DFT results

| Compound | Space group | System | Functional | Remark | PL band width W(300 K) for hole capture by the +1 state [eV] |
|---|---|---|---|---|---|
| tetragonal Sr2TeF2 | I4/mmm, #139 | point defect Sr_i | r2SCAN with HSE06 band edges | further charges may be stable | 0.52 |